Calculated properties

## GaAlNP in P3m1, -0.75% uniaxial strain along [11-20]
SevenNet-l3i5 (machine-learned potential) results
remark: without LO-TO splitting
highest zone-center phonon: 659 cm-1

## O<sub>4</sub>TeZn in No. 13
r2SCAN meta-GGA results
lowest optical phonon at the zone centre (negative if imaginary): 114.4 cm⁻¹